We ran B2GP-PLYP-D3(BJ)//ωB97X-D3(BJ) on the gas-phase dissociation AsMe2(tBu) → AsMe2 + tBu (remark: not checked against measurements) and found that its ΔE_diss(0 K) is 2.43 eV.

We ran PBE0-D3(BJ)//ωB97X-D3(BJ) on the gas-phase dissociation SePhCl → SeCl + Ph (remark: not checked against measurements) and found that its ΔE_diss(0 K) is 3.06 eV.

We ran CCSD(T)//ωB97X-D3(BJ) on the gas-phase dissociation ZrF4(CO) → ZrF3(CO) + F (remark: not checked against measurements) and found that its ΔE_diss(0 K) is 6.65 eV.

We ran CCSD(T)//ωB97X-D3(BJ) on the gas-phase dissociation Ta(NEt)I3 → TaI3 + NEt (remark: not checked against measurements; a ground state's spin is unsure) and found that its ΔE_diss(0 K) is 6.48 eV.

We ran B2GP-PLYP-D3(BJ)//ωB97X-D3(BJ) on the gas-phase dissociation MoCl5(thf) → MoCl4(thf) + Cl (thf: tetrahydrofuran) (remark: not checked against measurements) and found that its ΔE_diss(0 K) is 1.99 eV.